Simulation summary

## process OsH3(g) + e⁻ → OsH2(g) + H⁺(g) + 2e⁻
r²SCAN-D4//ωB97X-D3(BJ) results
remark: not checked against measurements
thermodynamic threshold (T = 0 K): 16.65 eV

## gas-phase ion-pair formation e⁻ + InMe2(NSi2H6) → InMe2⁺ + NSi2H6⁻ + e⁻
ωB97M-V//ωB97X-D3(BJ) results
remark: not checked against measurements
thermodynamic threshold (T = 0 K): 6.55 eV

## process CF3OO(g) + e⁻ → CF3O(g) + O⁺(g) + 2e⁻, parent molecule: trifluoromethylperoxyl radical
B2GP-PLYP-D3(BJ)//ωB97X-D3(BJ) results
remark: not checked against measurements
thermodynamic threshold (T = 0 K): 16.08 eV

## gas-phase ion-pair formation e⁻ + RuMeF3 → RuMeF2⁺ + F⁻ + e⁻
CCSD(T)//ωB97X-D3(BJ) results
remark: not checked against measurements; a ground state's spin is unsure
thermodynamic threshold (T = 0 K): 9.50 eV

## gas-phase dissociative ionization e⁻ + W(iPr)Cl5 → WCl5⁺ + iPr + 2 e⁻
B2GP-PLYP-D3(BJ)//ωB97X-D3(BJ) results
remark: not checked against measurements
thermodynamic threshold (T = 0 K): 9.43 eV

## dipolar dissociation (DD) channel e⁻ + Si2H6 → H⁻ + [Si2H5]⁺ + e⁻ (gas phase)
ωB97M-V//ωB97X-D3(BJ) results
remark: not checked against measurements
thermodynamic threshold (T = 0 K): 10.53 eV

## electron-attachment-induced SiH3 loss from gas-phase Rh(SiH3)(CO) giving Rh(CO)⁻
ωB97M-V//ωB97X-D3(BJ) results
remark: not checked against measurements
thermodynamic threshold (T = 0 K): 1.85 eV

## the gas-phase dissociative electron attachment e⁻ + GeCl3(acac) → GeCl2(acac)⁻ (rearranged) + Cl, acac: acetylacetonato
r²SCAN-D4//ωB97X-D3(BJ) results
remark: not checked against measurements
thermodynamic threshold (T = 0 K): 0.18 eV

## process CHFCl2(g) + e⁻ → CFCl2(g) + H⁺(g) + 2e⁻
CCSD(T)//ωB97X-D3(BJ) results
thermodynamic threshold (T = 0 K): 17.75 eV

## gas-phase dissociative electron attachment e⁻ + SbH2(NEtMe) → SbH(NEtMe)⁻ + H
ωB97M-V//ωB97X-D3(BJ) results
remark: not checked against measurements
thermodynamic threshold (T = 0 K): 1.47 eV

## the gas-phase dissociative electron attachment e⁻ + Ru(CO)3(tBu-dad) → Ru(CO)3 + tBu-dad⁻, tBu-dad: 1,4-di-tert-butyl-1,4-diazabutadiene
PBE0-D3(BJ)//ωB97X-D3(BJ) results
remark: not checked against measurements
thermodynamic threshold (T = 0 K): 2.45 eV

## process RuO2I2(g) + e⁻ → RuOI2(g) + O⁺(g) + 2e⁻
PBE0-D3(BJ)//ωB97X-D3(BJ) results
remark: not checked against measurements; a ground state's spin is unsure
thermodynamic threshold (T = 0 K): 17.80 eV